Computed values

Crystal; Case; Method; Remark; O 1s XPS binding energy shift (initial-state approximation) referenced to the mean of all O sites in the defect-free film [eV]; Change in the atom's initial-state O 1s binding energy on introducing the defect [eV]
InGaZnO₄ in a low-density amorphous state at 5.53 g/cm³; "O atom (neighbours Ga at 1.90 Å (which has 4 O), Zn at 1.96 Å (5 O), In at 2.07 Å (4 O); 2.66 Å from the defect) at an O vacancy (charge 0; the missing O was bonded to 4 In; nearest metals In at 2.0 Å, In at 2.1 Å, In at 2.5 Å, In at 2.5 Å and Ga at 3.5 Å)"; r²SCAN; "not checked against measurements; a learned potential made the glass; with the core hole its sign may differ"; 0.53; 0.49